DFT results

r²SCAN gives Sr2CoN in P4/mmm a Néel temperature of 245 K, a magnetic transition temperature from mean-field theory (MFT) of 733 K, a magnon bandwidth of 409 meV and a highest magnon speed of 230 km/s. r²SCAN + spin-orbit coupling predicts that FeIr5Rh2 in #139 has a m_orb(Fe) for M ∥ [0 −0.63 1] of 0.090 μB and a m_orb(Rh) for M ∥ [0 −0.63 1] of -0.005 μB. r²SCAN gives cubic OSZr an electron polaron mass of 1.7 m₀. r²SCAN+rVV10 gives Cs2O3Os in #194 an electric field gradient V_zz at Os of 7.78 ×10²¹ V/m², a (V_xx − V_yy)/V_zz at the Os site of 0.00, an Os quadrupolar coupling constant C_Q (absolute value) of 162 MHz and a position of the highest-frequency peak in the osmium NQR spectrum of 80.9 MHz. r²SCAN gives NiPtRhV in #119 a mean spins by Hirshfeld partitioning (V) of 0.57 μB. r²SCAN predicts that the 193Ir Mössbauer parameters of Ba2IrSn4Zn3 in #115 has an electric quadrupole splitting at the iridium nucleus of 0.03 mm/s. r²SCAN+rVV10 and r²SCAN gives CaBiS2F in P4/nmm an electron polaron mass of 0.24 m₀. r²SCAN gives CdGeLi2O4 in #31 a direction-averaged coefficient of linear thermal expansion (CLTE) at 300 K of 9.9 ×10⁻⁶ K⁻¹, a mean CLTE, 300 K to 1000 K of 12.6 ×10⁻⁶ K⁻¹, an α_L (full QHA, 300 K) of 10.2 ×10⁻⁶ K⁻¹, an average Gruneisen parameter at 300 K of 0.84, an isochoric temperature derivative of pressure at 300 K of 2.2 MPa/K and a zero-point lattice expansion ΔV/V of 1.32 % of volume. r²SCAN predicts that Cs2O6PtTe in #164 (T/K = 300) has an intragranular κ_lat along the a axis (grain size 100 nm) of 0.56 W/mK, a lattice thermal conductivity along the b axis within a single 100 nm grain of 0.56 W/mK and a single-grain lattice thermal conductivity κ_l (c axis, 100 nm grain) of 20 W/mK. HSE06 + spin-orbit coupling gives Ba2ZnN2 in I4/mmm an intrinsic S_aa(600 K) of 220 uV/K. r²SCAN+rVV10 with HSE06 band edges gives a film of Fm-3m PbTe (111) on P6_3mc ZnS (0001)A [4H polytype] (remark: this method missed its lab check) a conduction band offset (PbTe relative to ZnS) of -1.19 eV. r²SCAN gives Ba6PRh in #148 a density of states at the Fermi level of 0.52 per eV per atom and a γ_band of 9.76 mJ/(mol K²).